[DFT-PBEsol] Mn₁ on 1.5% biaxially strained (tensile) monolayer MoS2 (remark: the same calculation in r2SCAN+rVV10 missed its lab check on barriers; functionals disagree on its spin): E_d (hopping, easiest direction) = 0.708 eV
[transition-state theory with Eckart tunneling on PBE0-D3(BJ)//ωB97X-D3(BJ)] gas-phase proton-transfer reaction Nb(CH3O)2Cl3 + CH3OH → Nb(CH3O)3Cl2 + HCl (remark: the same calculation in ωB97M-V missed its lab check on rates): log10(k_∞/cm³ molecule⁻¹ s⁻¹) at 100 °C = -14.9, log10(k_∞/cm³ molecule⁻¹ s⁻¹) at 200 °C = -14.8, log10(k_∞/cm³ molecule⁻¹ s⁻¹) at 300 °C = -14.7, log10(k_∞/cm³ molecule⁻¹ s⁻¹) at 400 °C = -14.6
[r2SCAN with half a core hole] a-GaZnO (Ga:Zn = 1:1), O atom (of a hydroxyl; neighbours Ga at 1.93 Å (which has 5 O), Zn at 2.02 Å (5 O), Zn at 2.14 Å (4 O); H at 0.983 Å; 0.98 Å from the defect) at interstitial H (charge +1; as a hydroxyl; nearest metals Zn at 2.3 Å, Ga at 2.6 Å, Ga at 2.6 Å, Zn at 2.6 Å and Zn at 2.7 Å), convolved with a 1 eV broadening function, energies calibrated on the observed peak of ZnO (remark: such values missed their lab check; a learned potential made the glass): O K-edge onset energy (σ = 0.25 Mb) = 534.28 eV, O K-edge XAS intensity-weighted average energy (IWAE, 528–548 eV) = 540.72 eV, energy of the 1st of 2 peaks in the oxygen K-edge X-ray absorption spectrum = 536.8 eV, hν at the 2nd of 2 O K-edge absorption maxima = 541.2 eV
[r2SCAN on r2SCAN+rVV10 geometries] free-standing (010) slab of polar orthorhombic (Pca21) HfO2 with 4 cation layers, polarization along c, fluorine substituted for oxygen 2:1 on both surfaces, 2 O replaced per surface per 26 Å² cell (remark: not checked against measurements; the bare film is only metastable; it may have no barrier to the lower form; only metastable): total-energy change per oxygen atom of the bare film replaced by 2 F, with uptake of HF and release of H2O (exothermic if negative) = -2.586 eV
[RPBE//rev-vdW-DF2] Rh(Me-amd)(CO)2 adsorbed on Rh(111) precovered with 5.7 NH per nm², 1.57 nm² cell, Me-amd: N,N'-dimethylacetamidinate (remark: the same calculation in rev-vdW-DF2 missed its lab check on clean surfaces; a ligand is bound by another atom than usual): change in adsorption energy relative to the clean surface (positive = weaker binding) = 0.71 eV
[r2SCAN+rVV10] (101)-oriented alpha-cristobalite SiO2 with 4.9 Q3 Si-OH surface sites per nm², band of the bend of OH bonded to Ge (the lower in wavenumber of 2 such; one mode per cell) at the reacting site after the step Ge-O-H* + HfCl4 → Ge-O-HfCl3* + HCl (earlier: GeCl4 binds at O-H and loses Cl as HCl, then H2O replaces the grafted group's Cl with OH, releasing HCl (three times)), computational cell 1.6 nm² in area (remark: not checked against measurements; the product may have lower forms): integrated IR absorption intensity per cell, polarised along the surface normal = 0.4 km/mol
[DFT-HSE06] Ge substituting for Si near the a-SiO2/a-InGaZnO4 interface, 2.4 Å from interface 2 in a-SiO2, coordinated by 4 O (remark: one site in one model; shallow levels aren't counted): q for E_VBM ≤ E_F ≤ E_CBM in a-InGaZnO4 = 0.00 e
[DFT-HSE06] GaN (gallium(III) nitride), In_Ga-V_Ga complex, charge -2, spin 1/2, about Cs symmetry, nucleus: Ga with 4 N at 1.93 to 1.96 Å, 3.02 Å from the atom with the most spin (remark: the isotropic part lacks core polarization): ⁶⁹Ga isotropic hyperfine coupling = -8.18 MHz, b(⁶⁹Ga) (axial hf term, A∥ = a + 2b) = 0.26 MHz
[rev-vdW-DF2] hydroxylated α-Al2O3(0001) surface with 15.3 bridging OH groups per nm², band of the C-C stretch of CH3 bonded to C (mixed with the C-C stretch of C bonded to three C and Ru; skeletal bend at Ru bonded to six C and O; the lower in wavenumber of 2 such; one mode per cell) at the reacting site after the step Ru(dmbd)(CO)3 → Ru(dmbd)(CO)2* + CO (dmbd = 2,3-dimethylbutadiene), computational cell 1.4 nm² in area (remark: the product may have lower forms): mean internuclear distance r of the bonds taking part in the stretch = 1.504 Å
[DFT-r2SCAN] CoSi2 (Fm-3m), cleavage through a sheet of interstitial H in the (111) plane, fluorite-type structure, 2.05 H per nm² or 1 per 4 primitive cells of the plane, neutral cell, cut between atomic planes 1.53 Å apart, with Si outermost on both sides, with H on the relaxed surface after cleaving: Bader charge on H = -0.43 e, shortest hydrogen-cobalt distance = 1.591 Å, H height above the topmost host atom = 0.86 Å
[r2SCAN+rVV10] OH adsorbed on Co(0001) bearing a monolayer H overlayer in fcc hollows, molecularly adsorbed at 1.19 per nm² (remark: at best metastable, as a reacted form is lower in r2SCAN+rVV10; a bond of the surface opens): Bader charge on the adsorbate (net, positive for electron loss) = -0.60 e, work function change upon adsorption = -0.47 eV, magnitude of the net Hirshfeld spin moment on the adsorbate = 0.16 μB
[HSE06 on r2SCAN geometries] underdense amorphous InGaZnO4 of density 5.53 g/cm³, O atom (bonded to 2 Ga and 1 Zn; 2.56 Å from the defect) at an O vacancy holding two H (charge 0; as two H on metals; the missing O was bonded to 3 In and 1 Ga; nearest metals Ga at 1.9 Å, In at 2.3 Å, In at 2.4 Å, In at 2.8 Å and Zn at 3.3 Å) (remark: such values missed their lab check; a learned potential made the glass; includes a lasting rearrangement of the glass): C_Q(¹⁷O) = 5.40 MHz